Simulation summary

1. TlPS3(110) [Immm], 5.1 Å slab: HSE06 hybrid DFT calculated VBM–CBM gap 3.01 eV